Simulation summary

According to r2SCAN, GaYP2 [P-4m2, tetragonal] has an elastic constant C44 of -6.63 GPa.
According to SevenNet-l3i5 (machine-learned potential), ZnCd2MgTe4 [P3m1, trigonal] has a K0 of 35 GPa.
According to PBEsol, TlAlF4 [P4/mmm] has a relative energy vs. the I4/mcm polymorph of 3.62 meV per atom.
According to RPBE, Cs3Rb5O4 [Cm] (Cm order with 42% unlike pairs) has a cell volume per atom of 39.7 Å³ per atom.